Computed values

| compound | system | method | total mass-weighted distortion ΔQ (-2/-3) [amu^½ Å] | maximum displacement of any atom between the q = -2 and q = -3 geometries [angstrom] |
|---|---|---|---|---|
| β-silicon nitride | silver-on-silicon substitution, total magnetic moment 1 μB for q = -2 and 0 μB for q = -3 | r2SCAN | 2.51 | 0.22 |